Simulation summary

| crystal | symmetry | system | theory | remark | result | measured |
|---|---|---|---|---|---|---|
| HfZrTi2N4 | C2/m | - | SevenNet-l3i5 (machine-learned potential) | - | bulk modulus 249 GPa | - |
| Zr$_8$Mo$_4$CN$_3$ | P$\bar{3}$m1, no. 164 | - | r²SCAN+SOC | doubtful: it includes the strain energy of another functional's geometry | energy of formation -0.61 eV per atom | - |
| GeSb$_2$S$_4$ | - | 2D slab, on the lattice of GeSb2Se4 | LDA | doubtful | work function 5.28 eV | - |
| PbGe | F-43m | +0.75% biaxial strain in the (110) plane | PBE | - | volume 33.6 Å³ per atom | - |
| Cd$_3$ZnTe$_2$Se$_2$ | Pm, no. 6 | -0.75% biaxial strain in the (001) plane | PBEsol | - | lattice constant a 7.067 Å; lattice constant b 4.320 Å; lattice constant c 7.629 Å; density 5.816 g/cm³; mean distance to the nearest neighbour 2.580 Å; shortest distance from Se to its first shell of neighbours 2.441 Å | - |
| Ag$_3$In$_3$Bi$_2$ | Pm, no. 6 | at 6 GPa | PBEsol | - | volume 21.7 Å³ per atom | - |
| Pb$_2$WMoO$_8$ | I$\bar{4}$, no. 82 | +1.5% biaxial strain in the (100) plane | PBE | - | lattice constant c 12.45 Å; density 7.190 g/cm³; mean distance to the nearest neighbour 1.938 Å; shortest distance from W to its first shell of neighbours 1.805 Å; longest distance from W to its first shell of neighbours 1.811 Å; strain normal to the (100) plane -1.649 % | unstrained PbMo0.5W0.5O4 (alloy, tungstenian wulfenite (chillagite), I41/a): density 7.5 g/cm³ (single crystal, natural mineral, specific gravity, W:Mo about 1:1) |
| VSe$_2$ | - | 2D slab | rev-vdW-DF2 | - | net moment 0.11 μB per atom | - |